DFT results

* aktashite (Cu6Hg3As4S12), lanthanum substitutional on mercury, at the defect's most favorable μ limit: r²SCAN with HSE06 band edges defect formation energy at the valence band maximum (q = +1) 1.11 eV, defect formation energy at the valence band maximum (q = 0) 2.24 eV, defect formation energy at the valence band maximum (q = -1) 3.12 eV
* Li8PbO6 (space group R-3), Pb vacancy, in the growth that favours it most: r²SCAN with HSE06 band edges (remark: further charges may be stable) defect formation energy at the valence band maximum (q = +2) 3.68 eV, defect formation energy at the valence band maximum (q = +1) 4.48 eV, defect formation energy at the valence band maximum (q = 0) 5.77 eV, defect formation energy at the valence band maximum (q = -3) 10.60 eV, defect formation energy at the valence band maximum (q = -4) 13.68 eV
* Li2TaNbO6 (space group R3, no. 146), antisite lithium on the tantalum sublattice, at the defect's most favorable μ limit: r²SCAN with HSE06 band edges (remark: further charges may be stable) defect formation energy at the valence band maximum (q = +1) 3.40 eV, defect formation energy at the valence band maximum (q = 0) 5.14 eV, defect formation energy at the valence band maximum (q = -1) 7.28 eV, defect formation energy at the valence band maximum (q = -2) 9.96 eV, defect formation energy at the valence band maximum (q = -4) 13.11 eV
* SiC (space group P3m1), As on Si's site, site 1b at 1/3 2/3 0.6, in the growth that favours it most: r²SCAN with HSE06 band edges defect formation energy at the valence band maximum (q = +1) 0.09 eV, defect formation energy at the valence band maximum (q = 0) 2.67 eV